Pt$_{3}$B$_{12}$S$_{8}$ (R$\bar{3}$m) was studied in r²SCAN, where its magnetic moment equals 0.00 μ_B/atom.
Within r²SCAN, Co$_{4}$Zn$_{3}$Ge$_{3}$ (I4/mmm) is found to have a ΔH$_{f}$ of -0.01 eV/atom.
Pt2 Rh2 Th1 U1 (P4/nmm, No. 129) was studied in r²SCAN, where its atomic volume equals 19.6 A^3/atom.
Within HSE06, LiNpO4 (P21/c) is found to have a calculated bandgap energy of 3.17 eV.